Ag₂Ti₂O₂(AsO₄)(PO₄) (space group Pna2₁, no. 33)
functional: r2SCAN+rVV10
magnetic moment: 0.00 μ_B/atom

Zr₄Ru₇As₆ (space group Im-3m, no. 229)
functional: r2SCAN
magnetic moment: 0.00 μ_B/atom

Tl₂SnSe₂ (space group R-3m, no. 166)
functional: r2SCAN+rVV10
magnetic moment: 0.00 μ_B/atom

FeW₂O₆ (space group P-1, no. 2)
functional: r2SCAN+U
magnetic moment: 0.22 μ_B/atom

Ba₄SrLa₃Zn₃TaO₁₅ (space group P6₃mc, no. 186)
functional: r2SCAN
magnetic moment: 0.00 μ_B/atom

Al₂B₃ (space group P-31m, no. 162)
functional: r2SCAN
magnetic moment: 0.00 μ_B/atom

NiBeSi (space group Pnma)
functional: r2SCAN
magnetic moment: 0.00 μ_B/atom

Sc₄S₃ (space group Cmmm, no. 65)
functional: r2SCAN
magnetic moment: 0.00 μ_B/atom